We ran DFT-PBEsol on CoFe [Cmmm] and found that its magnetic moment per atom is 2.17 Bohr magnetons per atom. As measured, CoFe (ordered CsCl type, Pm-3m) has a saturation moment per atom of 2.5 μB (298 K, atomically ordered, approximate value). We ran DFT-PBE on the (110) face of manganese platinum antimonide (MnPtSb) [F-43m] (slab thickness = 6.6 Å) and found that its magnetic moment per atom is 1.35 Bohr magnetons per atom.